Calculated properties

TaFeLaCaO$_6$ [Pc, No. 7] by r2SCAN+U => absolute value of the nuclear quadrupole coupling constant of lanthanum 54.1 MHz, position of the highest-frequency peak in the lanthanum NQR spectrum 11.4 MHz, main component V$_{zz}$ of the EFG tensor at Fe 17.2 ×10²¹ V/m², Fe-site field-gradient asymmetry parameter 0.16, main component V$_{zz}$ of the EFG tensor at Ta -5.05 ×10²¹ V/m², Ta-site field-gradient asymmetry parameter 0.94